Calculated properties

Formula	Symmetry	Case	Functional	Remark	Result
amorphous indium zinc oxide with an atomic In:Zn ratio of 1:2	-	Zn atom (with a share of the trapped electrons; neighbours O at 1.98, 2.02 and 2.06 Å; nearest metal In at 2.71 Å; 1.79 Å from the defect) at an O vacancy with one H 3.9 Å away (charge -1; as H on metal; the missing O was bonded to 1 In and 3 Zn; the metals nearest to the vacant site are In at 1.7 Å, Zn at 1.8 Å, In at 2.4 Å, In at 2.5 Å and Zn at 3.2 Å)	r2SCAN	a learned potential made the glass; it may ionize in a larger cell; metals trap two of the electrons, and in HSE06 such forms are almost never as stable as charge +1; includes a lasting rearrangement of the glass	gain of s electrons in the atom's sphere (relative to the same atom without the defect) 0.05
HfSiO4	I41/amd	Si on Hf's site next to a vacancy of O, charge +2, atom: Si with 6 O at 1.82 to 1.89 Å and 1 Si at 2.66 Å, part of the defect	r2SCAN	-	Bader charge of Si (ground state) 3.23 e; change in the Bader charge of Si (from the perfect crystal) 0.04 e
amorphous SiO₂ with a surface fluorine density of 4.1 nm⁻²	-	Hf atom (bonded to 3 N and 5 C, and to O of the surface) of intact adsorbed HfCp(NMe2)3, coverage 0.69 per nm²	HSE06 ΔSCF on r2SCAN+rVV10 geometries	not checked against measurements; one small patch, and a learned potential made the glass; the surface is metastable, as it has a lower form; less sure for a transition metal in a compound	core-level Hf 4f7/2 binding-energy shift (relative to Hf bonded to 3 N and 5 C in gaseous HfCp(NMe2)3) 1.22 eV
a-InGaZnO₄ (6.9 OH/nm²)	-	reaction O-H* + O-TaCl4* → (O)2TaCl3* + HCl (later ligand exchange; following O-H* + TaCl5 → O-TaCl4* + HCl; the grafted Ta is bonded to one O and one OH of the surface), 1.16 nm² cell	transition-state theory on rev-vdW-DF2//r2SCAN+rVV10	r2SCAN+rVV10 missed its lab check on barriers; a lower path may exist; one patch of a glass that a learned potential made; the products lie above the transition state	log10 of the rate constant of crossing the barrier in s⁻¹ (100 °C) 4.7; log10 of the rate constant of crossing the barrier in s⁻¹ (200 °C) 6.5; log10 of the rate constant of crossing the barrier in s⁻¹ (300 °C) 7.7; log10 of the rate constant of crossing the barrier in s⁻¹ (400 °C) 8.6
alpha-quartz GeO2	P3121	Al on Ge's site next to Si on Ge's site, charge -1, C1 symmetry, atom: the defect's Si, with 4 O as neighbours	r2SCAN	-	single-atom (Einstein) wavenumber (stiffest axis, with all other atoms held) 725 cm-1; single-atom (Einstein) wavenumber (middle axis, with all other atoms held) 652 cm-1; single-atom (Einstein) wavenumber (softest axis, with all other atoms held) 621 cm-1
bare Mo(110)	-	surface Mo atom (bonded to H and 10 Mo; 0.1 Å above the adsorbate-free surface's top heavy atom) beside intact adsorbed (3-aminopropyl)triethoxysilane, coverage 0.65 per nm²	r2SCAN ΔSCF on r2SCAN+rVV10 geometries	its lab check passed, but had no case like this	core-level Mo 3d5/2 binding energy (from the Fermi level, calibrated to one measured line) 227.67 eV; core-level Mo 3d5/2 binding-energy shift (relative to the substrate's own line) -0.22 eV; initial-state part of the Mo 3d5/2 shift (relative to the substrate's own line) -0.11 eV; final-state (screening) part of the Mo 3d5/2 shift (relative to the substrate's own line) -0.11 eV
silicon-I	-	sulfur-germanium pair (S_Si–Ge_Si), charge +1, spin 1/2, about C3v symmetry, nucleus: Si with 1 S at 2.34 Å and 3 Si at 2.34 to 2.37 Å, 4.19 Å from the atom with the most spin, mean of 3 alike	DD-PBE0 on HSE06 geometries	-	net spin on the atom (in its Voronoi cell) 0.047 electrons
magnesium cadmium telluride Mg₃CdTe₄	P4̄3m, no. 215	nickel replacing cadmium, an ordered alloy	DD-RSH-CAM	-	distance from the Ni atom to its nearest neighbour, Te (charge 0) 2.71 Å; displacement of the Ni atom from the lattice site (charge 0) 0.09 Å; distance from the Ni atom to its nearest neighbour, Te (charge -1) 2.66 Å; displacement of the Ni atom from the lattice site (charge -1) 0.03 Å
glassy Ga₂O₃	-	O atom (bonded to 3 Ga; 3.34 Å from the defect) at an O vacancy (charge +2; the missing O was bonded to 2 Ga; nearest metals Ga at 2.5 Å, Ga at 2.9 Å, Ga at 3.2 Å, Ga at 3.4 Å and Ga at 3.6 Å)	r2SCAN	not checked against measurements; a learned potential made the glass; includes a lasting rearrangement of the glass; without the cell's charged background, about 0.2 eV higher per unit of positive charge; with the core hole its sign may differ	initial-state O 1s binding-energy shift (relative to its element's mean in the defect-free film) 0.74 eV; initial-state O 1s binding-energy shift (relative to the same atom without the defect) -0.16 eV
F-terminated m-HfO₂(1̄11) (18.3 F nm⁻²)	-	surface F atom (bonded to 3 Hf; 3.6 Å below the adsorbate-free surface's top heavy atom; one of 2 alike) beside intact adsorbed NMe3, coverage 0.76 per nm²	r2SCAN+rVV10	the surface is metastable, as it has a lower form; a bond of the surface opens	shortest bond length F-Hf 2.13 Å; longest bond length F-Hf 2.49 Å
single Ru adatom at an A step (with a square microfacet) of Au(111)	-	-	transition-state theory on RPBE with r2SCAN+rVV10's prefactor	the same calculation in r2SCAN+rVV10 missed its lab check on barriers; the adatom is metastable, as it's lower once it enters or rearranges the surface; the prefactor is assumed, and may be tenfold off; only a scale, as the barrier is under 3 kT	rate per path of descending the step by exchange (25 °C) 1.9e+12 s⁻¹; rate per path of descending the step by exchange (100 °C) 1.9e+12 s⁻¹; rate per path of descending the step by exchange (250 °C) 2e+12 s⁻¹; rate per path of descending the step by exchange (400 °C) 2.1e+12 s⁻¹
amorphous indium gallium oxide with an atomic In:Ga ratio of 3:1	-	O atom (bonded to 3 In and 1 Ga at 1.93 to 2.17 Å), defect-free, quenched sample 5	r2SCAN	such values missed their lab check; a learned potential made the glass	quadrupole coupling C_Q of ¹⁷O -1.61 MHz; field-gradient asymmetry η 0.77
normal Ge–Ge bond carrying an added H atom close to the Ge(001)/GeO₂ interface	-	1.1 Å into the Ge from interface 1	HISS	one site in one model; the passivant doesn't stay bonded at the defect; the defect moves or rebonds away from this site; includes a wider rearrangement of the stack; not checked against measurements	passivation reaction energy (negative if exothermic) exchanging atoms with H2 molecules (Fermi level at mid-gap of Ge) 0.06 eV
silicon carbide (SiC)	P6₃mc, no. 186	Si PKA, 4H polytype, on one of the polytype's inequivalent sites, bonded to 4 C, 192-atom cell at 0 K, kicked about 3° off [000-1], 68° from pointing at a bonded neighbour, on a line that passes 0.2 Å from the C atom 3.1 Å ahead, one trajectory after a recoil of 42.8 eV	r2SCAN molecular dynamics	-	kinetic energy of the struck atom (at 413.72 fs) 0.05 eV
zinc telluride (ZnTe)	F4̄3m, no. 216	mode I cleavage on (100), cut between atomic planes 1.53 Å apart, with Zn outermost on one side and Te on the other	PBEsol on rescaled r2SCAN geometries	not checked against measurements; the clean faces are a reconstruction, which may need heat to form; may depend on the slab's thickness	relaxed work of separation (both faces together, in the 1×1 cell) 2.20 J/m²
HZO (HfZrO₄)	Pc, no. 7	vacancy-silicon pair (V_O–Si_Hf), on the O site with 2 Hf + 1 Zr neighbours at a mean 2.11 Å, net spin 1 μB at charge +1 and 0 μB at charge 0, in a metastable form at charge +1	DD-r2SCAN	it has rearranged away from the named sites; one charge is never the lowest (negative U); such values missed their lab check	vertical emission energy if radiative (electron capture at charge +1) 1.60 eV; vertical photoionization energy (electron release from charge 0) 4.58 eV